rhombohedral Ir$_{2}$CoGa$_{4}$ (space group R$\bar{3}$m), rhodium-on-iridium substitution, 1 in 8 by HSE03 => near-Fermi-level density of states (DOS, window half-width ≈ 0.4 eV) 0.418 states/eV per atom
Ga2Al3P5 (space group I-4m2) by HSE06 => computed width of the largest electronic gap close to E$_{F}$ 2.264 eV, computed highest occupied to lowest unoccupied eigenvalue gap 2.264 eV
orthorhombic CaLa$_{13}$Zr$_{2}$ (space group Amm2), middle pair by r2SCAN (remark: doubtful) => pair binding energy (negative = bound) -0.030 eV
(10$\bar{1}$0) rhombohedral Cd$_{2}$HgO$_{3}$ surface (space group R$\bar{3}$m), 5.9 Å film by HSE06 => IP 5.69 eV
rhombohedral ordered SnGe$_{0.5}$Si$_{1.5}$N$_{4}$ (space group R3m), neutral vacant tin site (4-fold site), 28-atom cell by r2SCAN (remark: doubtful: the moment doesn't fit the electron count, so bands are partly filled on this k-mesh) => total magnetization of the cell 2.806 μB, highest spin moment of any atom 0.635 μB
monoclinic LiScI$_{4}$ (space group C2/m), nanosheet, 4 layers by LDA => energy of cleavage 0.19 J/m²
LaSi, film with its surfaces parallel to the (001) planes, about 12 Å thick, with Y for the outermost La by PBEsol => ⟨d$_{NN}$⟩ 2.754 Å, vertical distance between the top and bottom atoms 9.887 Å, d$_{NN}$ between a substituted site and the rest of the film 2.880 Å
(110) tetragonal Fe$_{3}$Co$_{2}$Ni surface (space group P4mm), 6.9 Å film by MEAM (force field) => surface energy 2.18 J/m²
(101) tetragonal Co$_{3}$Si surface (space group I4/mcm), 8.0 Å film by r2SCAN => near-Fermi-level density of states (DOS, window half-width ≈ 0.2 eV) 0.667 states/eV per atom, near-E$_{F}$ spin polarization -36.56 %, highest spin moment of any atom 2.087 μB
tetragonal TaAu$_{2}$Cu (space group P4mm) by r2SCAN => V/N 16.1 Å^3/atom
orthorhombic Pd$_{2}$B (space group Pnnm), nitrogen-on-boron substitution, 1 in 8 by r2SCAN+SOC (remark: doubtful: it includes the strain energy of another functional's geometry) => substitution energy E$_{sub}$ 2.27 eV
chalcopyrite-type ZnSnSb$_{2}$ by HSE06 => computed E$_{gap}$ 0.50 eV [observed: band gap = 0.4 eV (chalcopyrite)]
tetragonal TiTa$_{2}$NbC$_{4}$ (space group P4/mmm), neutral titanium-on-tantalum antisite defect, 32-atom cell by r2SCAN+SOC => near-Fermi-level density of states (DOS, window half-width ≈ 0.4 eV) 0.304 states/eV per atom
(100) monoclinic RuSeTe surface (space group P2$_{1}$/c), 12.3 Å film by HSE06 => computed E$_{gap}$ 1.48 eV
(010) orthorhombic Ag$_{2}$PdO$_{2}$ surface (space group Immm), 6.7 Å film by HSE06 => work function φ 5.15 eV
orthorhombic Hf$_{5}$C$_{4}$N (space group Immm) by PBEsol => lowest zone-center optical phonon frequency (negative if imaginary) 104.4 1/cm